Computed values

Within r2SCAN on HSE06 geometries, Pt on the Ti site (PtTi) in tetragonal TiSrO3 (charge -1, spin 1/2, about C1 symmetry, nucleus: Pt with 6 O at 2.00 to 2.17 Å, part of the defect and with the most spin) (remark: transition-metal guests' couplings missed their lab check; much of the isotropic part may be the PAW potential's error; some of the distortion may be the host's own; the orbital term is left out, and may be large; in a test radical the isotropic part was over 25% off the all-electron value) is found to have an isotropic hfcc for ¹⁹⁵Pt of 39.3 MHz.